Calculated properties

Compound  System  Functional  Remark  Result
wurtzite Al0.83Sc0.17N with Gd on 16.7% of the cation sites  stress-free, one quasi-random Al32Sc8Gd8N48 cell, single domain  LDA  the same calculation in r2SCAN+rVV10 missed its lab check  piezoelectric constant d33 20.0 pm/V; piezoelectric constant d31 -8.0 pm/V; piezoelectric constant d15 -4.6 pm/V; piezoelectric constant d33,f of a clamped film (along c) 10.55 pm/V
polar orthorhombic (Pca21) ZrO2 with Mg on 9.38% of the cation sites and compensating vacancies on 4.69% of the O sites  stress-free, one quasi-random Zr29Mg3O61 cell, single domain, axis 1 the long one and 3 along the polarization as counted from fluorite  LDA  not checked against measurements; a more distorted form of the stress-free polar phase is lower; functionals disagree widely  piezoelectric constant d33 -0.5 pm/V; piezoelectric constant d33,f of a clamped film (along c) 0.52 pm/V
Gd/Nb co-substituted Pca2₁ HfO2 (Gd on 6.25% of cation sites, Nb on 6.25% of cation sites)  stress-free, one quasi-random Hf28Gd2Nb2O64 cell, single domain, axis 1 the long one and 3 along the polarization as counted from fluorite  r2SCAN  not checked against measurements  piezoelectric constant d33 -1.8 pm/V; piezoelectric constant d31 -4.6 pm/V; piezoelectric constant d32 -1.8 pm/V; piezoelectric constant d15 -3.6 pm/V; piezoelectric constant d24 7.7 pm/V; piezoelectric constant d33,f of a clamped film (along c) -3.59 pm/V
polar orthorhombic Hf0.75Zr0.25O2 (space group 29) with cation-site La at 6.25% and compensating O vacancies on 1.56% of the O sublattice  stress-free, one quasi-random Hf23Zr7La2O63 cell, single domain, axis 1 the long one and 3 along the polarization as counted from fluorite  r2SCAN  not checked against measurements  piezoelectric constant d33 -1.8 pm/V; piezoelectric constant d31 -3.9 pm/V; piezoelectric constant d32 -2.4 pm/V; piezoelectric constant d15 -4.7 pm/V; piezoelectric constant d24 6.8 pm/V; piezoelectric constant d33,f of a clamped film (along c) -3.70 pm/V
wurtzite AlN with 8.33% Mg and 4.17% V on the cation sublattice  stress-free, one quasi-random Al42Mg4V2N48 cell, single domain  r²SCAN+rVV10  this method missed its lab check  piezoelectric constant d33 6.2 pm/V; piezoelectric constant d31 -2.5 pm/V; piezoelectric constant d15 -2.5 pm/V; piezoelectric constant d33,f of a clamped film (along c) 4.61 pm/V
HfO2 in the polar orthorhombic Pca2_1 structure with La replacing 6.25% and Al replacing 6.25% of the cations, charge-balanced by vacancies on 3.12% of the O sites  stress-free, one quasi-random Hf28La2Al2O62 cell, single domain, axis 1 the long one and 3 along the polarization as counted from fluorite  r²SCAN+rVV10  not checked against measurements; the polar phase is strongly distorted  piezoelectric constant d33 -2.4 pm/V; piezoelectric constant d31 -1.2 pm/V; piezoelectric constant d32 -3.9 pm/V; piezoelectric constant d15 -2.6 pm/V; piezoelectric constant d24 11.5 pm/V; piezoelectric constant d33,f of a clamped film (along c) -4.02 pm/V
wurtzite GaN with 6.25% Zn and 2.08% W on the cation sublattice  stress-free, one quasi-random Ga44Zn3WN48 cell, single domain  PBEsol  the same calculation in r2SCAN+rVV10 missed its lab check  piezoelectric constant d33 2.9 pm/V; piezoelectric constant d31 -1.6 pm/V; piezoelectric constant d15 -3.1 pm/V; piezoelectric constant d33,f of a clamped film (along c) 2.10 pm/V
polar orthorhombic (Pca21) ZrO2 with Al on 6.25% of the cation sites, Gd on 6.25% of the cation sites and compensating vacancies on 3.12% of the O sites  stress-free, one quasi-random Zr28Al2Gd2O62 cell, single domain, axis 1 the long one and 3 along the polarization as counted from fluorite  PBEsol  not checked against measurements; a more distorted form of the stress-free polar phase is lower  piezoelectric constant d33 -4.7 pm/V; piezoelectric constant d31 -3.2 pm/V; piezoelectric constant d32 -1.9 pm/V; piezoelectric constant d15 -4.2 pm/V; piezoelectric constant d24 11.9 pm/V; piezoelectric constant d33,f of a clamped film (along c) -6.20 pm/V
Sc/Ta co-substituted Pca2₁ HfO2 (Sc on 6.25% of cation sites, Ta on 6.25% of cation sites)  stress-free, one quasi-random Hf28Sc2Ta2O64 cell, single domain, axis 1 the long one and 3 along the polarization as counted from fluorite  HSE06  not checked against measurements  piezoelectric constant d33 -1.6 pm/V; piezoelectric constant d31 -4.6 pm/V; piezoelectric constant d32 -1.4 pm/V; piezoelectric constant d15 -3.9 pm/V; piezoelectric constant d24 5.5 pm/V; piezoelectric constant d33,f of a clamped film (along c) -3.18 pm/V
wurtzite Al0.67Sc0.33N with 8.33% Ca and 8.33% Si on the cation sublattice  stress-free, one quasi-random Al24Sc16Si4Ca4N48 cell, single domain  r²SCAN+rVV10  this method missed its lab check  piezoelectric constant d33 24.5 pm/V; piezoelectric constant d31 -9.0 pm/V; piezoelectric constant d15 -2.9 pm/V; piezoelectric constant d33,f of a clamped film (along c) 12.68 pm/V
polar orthorhombic Hf0.5Zr0.5O2 with both Ge substitution (6.25% of cation sites) and uncompensated O-site vacancies (3.12% of O sites)  stress-free, one quasi-random Hf15Zr15Ge2O62 cell, single domain, axis 1 the long one and 3 along the polarization as counted from fluorite  LDA  not checked against measurements; functionals disagree widely  piezoelectric constant d33 -5.6 pm/V; piezoelectric constant d33,f of a clamped film (along c) -7.47 pm/V
wurtzite AlN with 16.7% Ca and 16.7% Hf on the cation sublattice  stress-free, one quasi-random Al32Ca8Hf8N48 cell, single domain  r2SCAN  the same calculation in r2SCAN+rVV10 missed its lab check  piezoelectric constant d33 12.6 pm/V; piezoelectric constant d31 -5.3 pm/V; piezoelectric constant d15 -3.6 pm/V; piezoelectric constant d33,f of a clamped film (along c) 7.18 pm/V
wurtzite AlN with 16.7% B and 16.7% Y on the cation sublattice  stress-free, one quasi-random Al32B8Y8N48 cell, single domain  PBEsol  the same calculation in r2SCAN+rVV10 missed its lab check  piezoelectric constant d33 11.6 pm/V; piezoelectric constant d31 -5.2 pm/V; piezoelectric constant d15 -4.2 pm/V; piezoelectric constant d33,f of a clamped film (along c) 7.38 pm/V
La/W co-substituted Pca2₁ ZrO2 (La on 6.25% of cation sites, W on 3.12% of cation sites)  stress-free, one quasi-random Zr29La2WO64 cell, single domain, axis 1 the long one and 3 along the polarization as counted from fluorite  LDA  not checked against measurements  piezoelectric constant d33 -4.4 pm/V; piezoelectric constant d31 -1.5 pm/V; piezoelectric constant d32 -2.3 pm/V; piezoelectric constant d15 -2.1 pm/V; piezoelectric constant d24 9.9 pm/V; piezoelectric constant d33,f of a clamped film (along c) -5.78 pm/V
wurtzite Al0.75Sc0.25N with 8.33% Zn and 8.33% Ti on the cation sublattice  stress-free, one quasi-random Al28Sc12Ti4Zn4N48 cell, single domain  HSE06  the same calculation in r2SCAN+rVV10 missed its lab check  piezoelectric constant d33 19.3 pm/V; piezoelectric constant d31 -6.9 pm/V; piezoelectric constant d15 -2.3 pm/V; piezoelectric constant d33,f of a clamped film (along c) 10.96 pm/V
wurtzite Al0.75Sc0.25N:Zn (12.5% of cation sites) with compensating N vacancies (4.17% of N sites)  stress-free, one quasi-random Al30Sc12Zn6N46 cell, single domain  HSE06  the same calculation in r2SCAN+rVV10 missed its lab check  piezoelectric constant d33 18.4 pm/V; piezoelectric constant d31 -6.5 pm/V; piezoelectric constant d15 -2.5 pm/V; piezoelectric constant d33,f of a clamped film (along c) 11.23 pm/V
polar orthorhombic (Pca21) Hf0.5Zr0.5O2 with Gd on 6.25% of the cation sites and F on 3.12% of the anion sites  stress-free, one quasi-random Hf15Zr15Gd2O62F2 cell, single domain, axis 1 the long one and 3 along the polarization as counted from fluorite  HSE06  not checked against measurements  piezoelectric constant d33 -1.7 pm/V; piezoelectric constant d31 -4.2 pm/V; piezoelectric constant d32 -2.0 pm/V; piezoelectric constant d15 -4.0 pm/V; piezoelectric constant d24 6.4 pm/V; piezoelectric constant d33,f of a clamped film (along c) -3.41 pm/V
Y-doped wurtzite Zn0.67Mg0.33O with Y on 4.17% of cation sites and charge-compensating vacancies on 2.08% of cation sites  stress-free, one quasi-random Zn29Mg16Y2O48 cell, single domain  r²SCAN+rVV10  this method missed its lab check  piezoelectric constant d33 21.4 pm/V; piezoelectric constant d31 -8.8 pm/V; piezoelectric constant d15 -9.5 pm/V; piezoelectric constant d33,f of a clamped film (along c) 10.36 pm/V
polar orthorhombic ZrO2 (space group 29) with cation-site Ni at 6.25% and compensating O vacancies on 3.12% of the O sublattice  stress-free, one quasi-random Zr30Ni2O62 cell, single domain, axis 1 the long one and 3 along the polarization as counted from fluorite  r2SCAN  not checked against measurements  piezoelectric constant d33 -0.6 pm/V; piezoelectric constant d31 -1.5 pm/V; piezoelectric constant d32 -3.2 pm/V; piezoelectric constant d15 -1.4 pm/V; piezoelectric constant d24 11.6 pm/V; piezoelectric constant d33,f of a clamped film (along c) -2.04 pm/V
wurtzite GaN with 4.17% Mg and 2.08% Nb on the cation sublattice  stress-free, one quasi-random Ga45Mg2NbN48 cell, single domain  PBEsol  the same calculation in r2SCAN+rVV10 missed its lab check  piezoelectric constant d33 3.2 pm/V; piezoelectric constant d31 -1.6 pm/V; piezoelectric constant d15 -3.3 pm/V; piezoelectric constant d33,f of a clamped film (along c) 2.32 pm/V
In/Ta co-substituted Pca2₁ HfO2 (In on 6.25% of cation sites, Ta on 6.25% of cation sites)  stress-free, one quasi-random Hf28In2Ta2O64 cell, single domain, axis 1 the long one and 3 along the polarization as counted from fluorite  HSE06  not checked against measurements  piezoelectric constant d33 -1.7 pm/V; piezoelectric constant d31 -5.5 pm/V; piezoelectric constant d32 -1.1 pm/V; piezoelectric constant d15 -4.1 pm/V; piezoelectric constant d24 5.5 pm/V; piezoelectric constant d33,f of a clamped film (along c) -3.39 pm/V
polar orthorhombic (Pca21) HfO2 with Y on 12.5% of the cation sites and compensating vacancies on 3.12% of the O sites  stress-free, one quasi-random Hf28Y4O62 cell, single domain, axis 1 the long one and 3 along the polarization as counted from fluorite  LDA  not checked against measurements  piezoelectric constant d33 -1.8 pm/V; piezoelectric constant d31 3.6 pm/V; piezoelectric constant d32 -3.3 pm/V; piezoelectric constant d15 5.7 pm/V; piezoelectric constant d24 10.8 pm/V; piezoelectric constant d33,f of a clamped film (along c) -1.76 pm/V
wurtzite Al0.75Sc0.25N with 8.33% Zn and 8.33% Hf on the cation sublattice  stress-free, one quasi-random Al28Sc12Hf4Zn4N48 cell, single domain  r²SCAN+rVV10  this method missed its lab check  piezoelectric constant d33 23.6 pm/V; piezoelectric constant d31 -8.7 pm/V; piezoelectric constant d15 -2.9 pm/V; piezoelectric constant d33,f of a clamped film (along c) 12.41 pm/V
wurtzite GaN with 12.5% Mg and 4.17% Mo on the cation sublattice  stress-free, one quasi-random Ga40Mg6Mo2N48 cell, single domain  PBEsol  the same calculation in r2SCAN+rVV10 missed its lab check  piezoelectric constant d33 4.3 pm/V; piezoelectric constant d31 -2.0 pm/V; piezoelectric constant d15 -3.2 pm/V; piezoelectric constant d33,f of a clamped film (along c) 3.14 pm/V